Nb4FeIr3 (space group I4/mmm) | hybrid DFT (HSE06) | density of states within about 0.2 eV of the Fermi level: 0.801 states/eV per atom
Sc2OS2 (space group P4/nmm) | HSE06+D3(BJ) (remark: doubtful) | calculated smallest direct gap: 0.570 eV
PdNiSn2 (space group P21/m), external pressure of 6 GPa | PET-OMAD-S (machine-learned potential) | volume: 17 Å³/atom
Sc4CoRu3C8 (space group I-42m), external pressure of 6 GPa | DFT (r2SCAN) | change in volume: -2.689 %